First-principles data

| Formula | System | Functional | Remark | Quadrupole coupling C_Q of ¹⁷O [MHz] | Field-gradient asymmetry η |
|---|---|---|---|---|---|
| a-InGaZnO4 cooled at a rate of 3 × 10¹² K/s | O atom (of a hydroxyl; neighbours Ga at 1.88 Å (which has 4 O), In at 2.18 Å (6 O); H at 0.997 Å; 1.0 Å from the defect) at interstitial H (charge +1; as a hydroxyl; nearest metals Ga at 2.3 Å, In at 2.5 Å, In at 2.8 Å, In at 3.1 Å and Zn at 3.2 Å) | LAK on r2SCAN geometries | such values missed their lab check; a learned potential made the glass; the sign means little, as η is near 1 | -4.98 | 0.80 |